At the DD-r²SCANH with spin-orbit coupling level, Cu2Mg3S4 (No. 166) shows an excess of the least direct gap over the band gap by DD-r2SCANH of 0.06 eV.